Calculated properties

At the WC level, the orthorhombic Nb$_2$Sn$_3$(010) surface (Cmce) (d$_{slab}$ = 10.1 Å) (remark: doubtful: it includes the strain energy of another functional's geometry) shows a surface energy of 1.2 J/m2.